Computed values

| Formula | Symmetry | Theory | Result |
|---|---|---|---|
| Cu2MgNi | I4/mmm, no. 139 | r2SCAN | ratio of absorption cross-section to particle volume for a small sphere suspended in water at wavelengths of 400 to 700 nm 21 μm²/μm³; ratio of absorption cross-section to particle volume for a small sphere suspended in water at wavelengths of 700 to 1350 nm 5.0 μm²/μm³ |
| AcN2NbO | P4mm, no. 99 | r2SCAN | energy spacing of the two uppermost valence bands 1.07 eV |
| Al2Te3 | R3 | r²SCAN+rVV10 | shortest Al–Te distance 2.51 Å |
| O24P6Sb5 | P1, no. 1 | HSE06 | calculated E_gap 1.41 eV |
| YPdCuSn | F-43m | r2SCAN | average QTAIM charge of Y 1.64 e; average QTAIM charge of Pd -1.02 e; average QTAIM charge of Cu -0.41 e; average QTAIM charge of Sn -0.21 e |
| B2Mg3Rh4 | P2/m, no. 10 | r2SCAN | average volume of magnesium atoms by Bader partitioning 5.5 Å³; average volume of rhodium atoms by Bader partitioning 21.6 Å³; average volume of boron atoms by Bader partitioning 7.0 Å³ |
| Dy6FeSb2 | P-62m, no. 189 | r²SCAN+rVV10 | density of states at the Fermi energy 0.76 per eV per atom |
| C16H16N6 | P2_1/c, no. 14 | HSE06 | calculated E_gap 1.43 eV |
| PbN2Br2 | C2/m | r²SCAN+rVV10 | energy above the convex hull 37 meV atom⁻¹; cohesive energy 3.75 eV atom⁻¹; crystallographic density Dx 4.23 g/cm^3; SOC-corrected formation energy -0.558 eV atom⁻¹ |
| AgAl2AuLa | I-4m2, no. 119 | r2SCAN | interband imaginary permittivity ε″ at 3 eV 5.4; interband imaginary permittivity ε″ at 5 eV 8.4 |
| Ca10AlTi8NbSi10O50 | P-1 | r2SCAN | energy spacing of the two uppermost valence bands 0.02 eV |
| ScIrGa | P-62m | r2SCAN | ratio of absorption cross-section to particle volume for a small sphere suspended in water at wavelengths of 400 to 700 nm 14 μm²/μm³; ratio of absorption cross-section to particle volume for a small sphere suspended in water at wavelengths of 700 to 1350 nm 5.4 μm²/μm³ |